DFT results

Within DFT (r2SCAN), Gd3InO6 (space group R-3) is found to have a shear modulus of elasticity of 55 GPa and a Young's modulus of 147 GPa.